First-principles data

| compound | symmetry | system | theory | result |
|---|---|---|---|---|
| Ag1 In5 Mg4 | - | (110) surface slab, about 9 Å thick, with Ga for the outermost In | DFT (PBEsol) | average nearest-neighbour interatomic distance 2.962 Å; vertical distance between the top and bottom atoms 6.941 Å |
| Au1 Nb8 | #139 | (100) surface, 14.5 Å film | DFT (r2SCAN) | average nearest-neighbour interatomic distance 2.786 Å; geometric slab thickness excluding atomic radii 13.04 Å; minimum distance between any two atoms 2.628 Å |
| La5IrGa2 | Pbam | (010) surface, 12.1 Å film | DFT (r2SCAN) | average nearest-neighbour interatomic distance 2.955 Å; geometric slab thickness excluding atomic radii 10.99 Å; minimum distance between any two atoms 2.703 Å |
| Pd2Cu | I4/mmm | (001) surface, 11.0 Å film | DFT (r2SCAN) | average nearest-neighbour interatomic distance 2.606 Å; geometric slab thickness excluding atomic radii 9.040 Å; minimum distance between any two atoms 2.598 Å |
| Y2Ni2Sn | - | (010) film, about 11 Å thick, with Pt for the outermost Ni | DFT (PBEsol) | average nearest-neighbour interatomic distance 2.630 Å; vertical distance between the top and bottom atoms 10.45 Å; nearest-neighbour distance from a substitution site to the rest of the slab 2.381 Å |
| S3 Se5 Sn3 Ti1 | #6 | two-dimensional (2D) nanosheet, 2 layers | HSE06+D3 | average nearest-neighbour interatomic distance 2.552 Å; vertical distance between the top and bottom atoms 9.407 Å; average layer spacing d_avg 6.248 Å |
| RuCo4Si5 | P4/mmm | (110) surface, 8.0 Å film | DFT (PBEsol) | average nearest-neighbour interatomic distance 2.326 Å; geometric slab thickness excluding atomic radii 6.263 Å; minimum distance between any two atoms 2.251 Å |
| MgSnBi2 | I-42d | (110) surface, 14.2 Å film | DFT (r2SCAN) | average nearest-neighbour interatomic distance 2.881 Å; geometric slab thickness excluding atomic radii 12.87 Å; minimum distance between any two atoms 2.809 Å |
| Na1 O6 Pb2 Ru1 | #14 | (001) surface, 8.1 Å film | DFT (r2SCAN) | average nearest-neighbour interatomic distance 2.010 Å; geometric slab thickness excluding atomic radii 7.880 Å; minimum distance between any two atoms 1.772 Å |
| Bi1 Hf1 Mg1 | - | (100) surface slab, about 11 Å thick ({110} on the underlying tetragonal axes), with Cd for the outermost Mg | DFT (PBEsol) | average nearest-neighbour interatomic distance 2.992 Å; vertical distance between the top and bottom atoms 9.146 Å; nearest-neighbour distance from a substitution site to the rest of the slab 3.125 Å |
| Ge1 Se1 Te1 | #156 | two-dimensional (2D) nanosheet, 3 layers | r2SCAN+D3(BJ) | average nearest-neighbour interatomic distance 2.652 Å; vertical distance between the top and bottom atoms 16.41 Å; average layer spacing d_avg 6.569 Å |
| Cu1 Pd2 Zr1 | #59 | (100) surface, 6.8 Å film | DFT (r2SCAN) | average nearest-neighbour interatomic distance 2.707 Å; geometric slab thickness excluding atomic radii 4.515 Å; minimum distance between any two atoms 2.684 Å |